Calculated properties

Within rev-vdW-DF2, an ordered monolayer of the phosphonic acid C4H11O3P (R-PO(OH)2 → RPO3H* + H*, R = butyl, H* on a surface anion) on bare monoclinic HfO2(001) substrate (1-molecule cell, 3.79 molecules/nm²) (remark: this kind of calculation missed its lab check; such changes were mostly too negative; includes a rearrangement of the surface) is found to have a change in work function on coating (the step in the vacuum level, with no band bending) of -1.59 eV.

Within rev-vdW-DF2, an ordered monolayer of the phosphonic acid C6H2F5O3P (R-PO(OH)2 → RPO3H* + ½ H2, R = pentafluorophenyl) on (111) face of bare copper (1-molecule cell, 3.04 molecules/nm²) (remark: this kind of calculation missed its lab check; such changes were mostly too negative) is found to have a change in work function on coating of -0.03 eV.

Within BEEF-vdW on rev-vdW-DF2 geometries, an ordered monolayer of the phosphonic acid C8H19O3P (R-PO(OH)2 → RPO3H* + ½ H2, R = octyl) on (110) face of bare tungsten (2-molecule cell, 4.04 molecules/nm²) (remark: this kind of calculation missed its lab check; such changes were mostly too negative) is found to have a change in work function on coating of -2.80 eV.

An ordered monolayer of the phosphonic acid C6H6F9O3P (R-PO(OH)2 → RPO3H* + H*, R = 1H,1H,2H,2H-perfluorohexyl, H* on a surface anion) on clean Cu2O(111) surface (2-molecule cell, 2.15 molecules/nm²) was studied in BEEF-vdW on rev-vdW-DF2 geometries (remark: this kind of calculation missed its lab check; such changes were mostly too negative; a non-stoichiometric surface may be more stable; a proton has passed between the heads, so the equation gives their average form; includes a rearrangement of the surface), where its change in work function on coating (the step in the vacuum level, with no band bending) equals 0.01 eV.